Simulation summary

HSE06@PBE run on molybdite (MoO3) finished: calculated band gap Eg = 3.43 eV [measured: band gap = 2.9 eV (direct)]
SevenNet-l3i5 (machine-learned potential) run on ScVSiGe [Pmc2_1] finished: mean atomic volume = 16.4 Å³/atom
r2SCAN run on wurtzite SiGe [P6_3mc], -2% axial strain in the [1-100] direction finished: frequency of the lowest Γ-point optical mode (negative values denote imaginary frequencies) = 76.07 1/cm
PBE run on MgSnZn2O4 [P-42m] finished: frequency of the lowest Γ-point optical mode (negative values denote imaginary frequencies) = 103.6 1/cm
PBEsol run on GaAl3N4 [Pm] finished: unit cell dimension a = 5.043 Å, b-axis lattice constant = 3.130 Å, lattice constant c = 5.417 Å, theoretical density = 4.014 g/cm^3, avg. NN distance rNN = 1.897 Å
PET-OMat-S (machine-learned potential) run on TiIr2PtSi4 [Pm], -2% axial strain in the [010] direction finished: mean atomic volume = 15.3 Å³/atom
PBEsol run on LaPbAlTiO6 [F-43m] (remark: doubtful: it includes the strain energy of another functional's geometry) finished: formation enthalpy = -2.83 eV atom⁻¹
PBEsol run on CaMg2PBi [P3m1], (11-20) plane strained biaxially by +3.6%, remaining dimensions unchanged (remark: without LO-TO splitting) finished: highest phonon wavenumber at q = 0 (without LO–TO splitting) = 270 1/cm
PBEsol run on PtSn4 [Ccce], +1% biaxial strain in the (001) plane finished: density of states within about 0.2 eV of the Fermi energy = 0.341 states/eV per atom, average of the two in-plane principal stresses (tension taken as positive) = 1.238 GPa
PBE run on PbCd2ZnSe4 [P3m1], external pressure of 6 GPa finished: relative volume change = -11.19 %
WC run on CuCdZn4O6 [R3] finished: formation enthalpy = -1.32 eV atom⁻¹
MEAM (force field) run on alpha-Ti [P63/mmc], +1.5% biaxial strain in the (0001) plane finished: frequency of the lowest Γ-point optical mode (negative values denote imaginary frequencies) = 174.6 1/cm
r2SCAN run on Hf3ZrTi2N6 [C2/m] finished: unit cell dimension a = 9.952 Å, b-axis lattice constant = 4.458 Å, lattice constant c = 6.286 Å, theoretical density = 10.12 g/cm^3, avg. NN distance rNN = 2.176 Å, lattice parameter β (conventional cell) = 108.3 deg
PBEsol run on BaSrNb4O12 [P2/m] finished: formation enthalpy = -2.93 eV atom⁻¹
PBE run on AuBe [Pm-3m] finished: density of states within about 0.2 eV of the Fermi energy = 0.234 states/eV per atom, average band velocity magnitude at EF = 13.31 10⁵ m/s, ΔE (vs. P213 phase) = -13.86 meV/atom
PBEsol run on CaCN2 [R-3m], under biaxial strain of +1% in the (0001) plane finished: electron band mass = 0.61 m_e